Computed values

Task: estimate the LAK result for HfZr2TiSi4 (space group Pm) (-3% biaxial strain in the (001) plane) (remark: doubtful: the average over energy may be far from the value at the Fermi level itself, and can even change the other way).
Answer: density of states within about 0.4 eV of the Fermi energy 0.284 states/eV per atom

Task: estimate the r2SCAN+rVV10 result for HCrO2 (space group I4/m).
Answer: calculated electronic band gap 1.30 eV
In the lab, HCrO2 (phase not stated) shows an optical gap of 3.0 eV (n-type inner layer of passive film on Cr, pH 8.5 buffer, photocurrent spectroscopy).

Q: What does DFT-r2SCAN give for Os₂P₂NCl (space group Pc, monoclinic)?
A: The calculated electronic band gap is 0.29 eV.

Q: What does DFT (LDA) give for ordered Sc₀.₆Al₀.₄N (space group Immm, orthorhombic) (sheared by +1.5% between the [100] and [001] axes) (remark: doubtful)?
A: The conduction-band effective mass is 0.34 m0.

Task: estimate the DFT-PBEsol result for Mg₃Ag₂Se₄ (space group P4̄3m, cubic).
Answer: calculated electronic band gap 0.71 eV

Task: estimate the DFT-PBE result for an ultrathin sheet of NbSTe (fixed PtSTe cell) (remark: doubtful).
Answer: electron work function 5.08 eV

Task: estimate the r2SCAN+D4 result for LiOH (space group P4/nmm, tetragonal) (under biaxial strain of -2% in the (001) plane).
Answer: conduction-band effective mass 0.68 m0

Q: What does DFT (LDA) give for PbSn (space group R-3m) (+1.5% biaxial strain in the (10-10) plane)?
A: The wavenumber of the lowest-lying optical phonon at the Brillouin zone centre (negative if imaginary) is 27.69 cm^-1.

Task: estimate the DFT (LDA) result for YScB₂O₆ (space group R3̄, rhombohedral) (+3% biaxial strain in (0001), no Poisson relaxation).
Answer: calculated direct band gap 4.327 eV

Task: estimate the DFT-PBEsol result for L10 CoNi (at 15 GPa).
Answer: volumetric change -5.529 %

Q: What does PET-OMat-S+D3(BJ) (machine-learned potential) give for InGaAlAs₃ (space group Cm, monoclinic) (remark: without LO-TO splitting)?
A: The highest Γ-point phonon frequency is 350 cm^-1.

Task: estimate the GFN1-xTB (tight binding) result for CoNiSi₄ (space group P4/mmm, tetragonal) (under biaxial strain of +1% in the (001) plane).
Answer: cell volume per atom 14.2 Å³ per atom